Compound & Case & Functional & Remark & Length of the shortest Ge–Se bond at the 5-coordinated Ge site [Å] & Maximum Ge-Se distance for Ge with 5 neighbors [Å] \\
\hline
single layer of SnS-type GeSe & at +2% biaxial strain, uniform polarization reversal at fixed lattice, at the transition state & r²SCAN+rVV10 & not checked against measurements & 2.47 & 3.49 \\